| compound | symmetry | case | functional | remark | result |
|---|---|---|---|---|---|
| OH on Al/Rh-terminated RhAl(110) in the presence of preadsorbed Al(CH3) (5.9 × 10¹⁴ cm⁻²) | - | lateral cell area: 1.01 nm² | optB88-vdW//rev-vdW-DF2 | the same calculation in rev-vdW-DF2 missed its lab check on clean surfaces; the surface itself rearranges | E_form using H2O gas and H2 gas as references -0.82 eV; change in E_ads with respect to the pristine surface (positive = less strongly bound) -0.06 eV |
| amorphous InGaZnO_x (In/Ga/Zn molar ratio 1/1/2) | - | O atom (bonded to 2 In and 2 Zn; 2.89 Å from the defect) at an O vacancy holding two H (charge 0; as two H on metals; the missing O was bonded to 2 In and 2 Zn; nearest metals Zn at 1.8 Å, In at 2.2 Å, In at 2.4 Å, Zn at 2.6 Å and Ga at 3.3 Å) | HSE06 on r²SCAN geometries | such values missed their lab check; a learned potential made the glass | ¹⁷O quadrupolar coupling constant C_Q 1.89 MHz |
| α-cristobalite SiO2(101) with 4.9 single silanols per nm² | - | etch step (*O)SiF3 + HCl(g) + H2O(g) → *OH + H2O(g) + SiClF3(g) (HCl breaking the last Si-O back bond, with H2O as the proton's relay; once the site has reacted with 2 HF), 1.63 nm² cell | r²SCAN+rVV10 | the saddle covers only a later part of the step; the saddle may be that of another motion | zero-point energy difference, transition state minus isolated reactants 0.18 eV |
| gallium zinc oxide (amorphous, 1 Ga per 5 Zn) | - | O atom (bonded to 1 Ga and 3 Zn; 2.70 Å from the defect) at interstitial H (charge -1; as a hydroxyl; nearest metals Zn at 2.4 Å, Zn at 2.5 Å, Zn at 2.5 Å, Zn at 2.6 Å and Ga at 2.8 Å) | r2SCAN | such values missed their lab check; a learned potential made the glass; metals trap two of the electrons, and in HSE06 such forms are almost never as stable as charge +1; includes a lasting rearrangement of the glass | ¹⁷O quadrupolar coupling constant C_Q 3.22 MHz; η (EFG) 0.55 |
| gas-phase dissociative ionization e⁻ + Pt(CO)2(thf) → Pt(CO)(thf) + CO⁺ + 2 e⁻ | - | thf: tetrahydrofuran | r²SCAN-D4//ωB97X-D3(BJ) | not checked against measurements | thermochemical onset at 0 K 14.93 eV |
| Si0.5Ge0.5(100)-(2×1), with one Cl on each dimer atom | - | O atom (bonded to 2 Si of the surface; O-surface Si 1.62 to 1.63 Å) of reacted O3 (split into 2 × O (on Si) and O (on Ge and Si)), coverage 0.82 per nm² | r²SCAN ΔSCF on r²SCAN+rVV10 geometries | one random arrangement of the alloy; other products may be lower | O 1s core ionization energy (relative to the vacuum level of the surface with no adsorbate, calibrated using one experimental peak) 537.13 eV |
| (2×1)-reconstructed diamond(100), dimer atoms each terminated by one H | - | etch step (*C)2(*CH)CH + HF(g) → (*C)(*CH)CHF + *CH (HF breaking the C-C back bond), 1.01 nm² slab model | r²SCAN+rVV10 | - | change in outward dipole moment per cell from the initial surface to the transition state -0.45 e Å; Δμ_z per cell (surface with adsorbed products − initial surface, z pointing out of the surface) -0.12 e Å |
| disilicon dinitride oxide (Si2N2O) | #36 | defect pair of an Al-for-Si substitution and a F-for-O substitution (Al_{Si}–F_{O}), lowest-energy structure taken separately for each charge | DD-r²SCAN | not checked against measurements | Ω_rel at q = 0 6.5 Å^3; strain derivative of the formation energy in charge state 0 under tensile biaxial strain in the (001) plane -76 meV/%; ∂E_form/∂ε for [100] uniaxial loading with free lateral relaxation, tensile strain positive, charge 0 1 meV/% |
| diffusion of the pair of substitutional In and a vacancy on Ni sites in bulk CsCl-type NiAl | - | - | PBEsol | not checked against measurements | activation energy for migration 2.61 eV |
| an extra Rh atom in amorphous Si2N2O | - | Fermi level at mid-gap | PBEsol on r²SCAN geometries | not checked against measurements; a learned potential made the glass; no lower charge was tried | most stable charge state -1 e |
| indium gallium oxide (amorphous, 1 In per 1 Ga) | - | In atom (bonded to 5 O; 2.55 Å from the defect) at an O vacancy holding one H (charge -1; as H on metal; the missing O was bonded to 3 In and 1 Ga; nearest metals In at 1.6 Å, Ga at 1.7 Å, In at 2.4 Å, In at 2.4 Å and Ga at 3.6 Å) | LAK on r²SCAN geometries | such values missed their lab check, which had only other elements; a learned potential made the glass; metals trap two of the electrons, and in HSE06 such forms are almost never as stable as charge +1 | C_Q(¹¹⁵In) -188 MHz |
| aqueous [Ru(C6H5N3)2(H2O)4]³⁺ ion | - | octahedral, doublet, ligand bound by 2 ring N, protonated at ring N ×2; ligand, in any protonation state: benzotriazole | ωB97M-V/SMD//B3LYP-D4 with no outer waters | - | ε_HOMO -9.474 eV; E_LUMO (possibly a diffuse state) -2.354 eV; solvation energy ΔE_solv in implicit solvent -1553.2 kJ/mol; dipole moment in the center-of-mass frame 12.97 D |
| the aqueous oxidation of the Si-Si bond of Si(OH)3-SiH2PH2 (a cluster model of phosphorus-doped silicon) by peracetic acid | - | 3 further explicit waters, etchant at 1 mol/L, multistep oxidation | r²SCAN-D4/SMD//B3LYP-D4 | this method missed its lab check; the change with temperature is unreliable | log10(k_Eyring/s⁻¹) per bond at 80 °C with 1 mol/L etchant 1.1 |
| InGaZnO4 | P2/m | Ga on Zn's site next to Li on Zn's site, Ga and Zn ordered in rows, charge +1, spin 1/2, about C1 symmetry, nucleus: Ga with 4 O at 1.83 to 1.88 Å, 2.65 Å from the atom with the most spin | PBEsol on HSE06 geometries | the isotropic part lacks core polarization | A_iso(⁶⁹Ga) -23.0 MHz; Ga-69 dipolar hyperfine constant A_dip (A∥ = A_iso + 2A_dip) -0.24 MHz |
| gaseous SnF(OH)3 | - | name: fluorotrihydroxotin | G0W0@ωB97X-D3(BJ)//ωB97X-D3(BJ) | - | electron binding energy of occupied level 1, numbered downward from the highest with degenerate levels taken together 12.5 eV |
| aqueous Ga-O scission with F⁻ as the etching species (GaF2(H2O)-OGa(OH)2(H2O) cluster for Ga2O3) | - | 3 additional explicit water molecules, 1 M etchant, pathway in which the metal first binds the incoming group | r²SCAN-D4/SMD//B3LYP-D4 | this method missed its lab check; the change with temperature is unreliable; the metal has fewer neighbors than in many solids, so may react far more easily than its film; the metal may hold too few waters; ωB97M-V's barriers on metals are below measured ones; forms with a further bridge, which can be much lower, were left out | log10(k_Eyring/s⁻¹) per bond at 80 °C with 1 mol/L etchant 6.6 |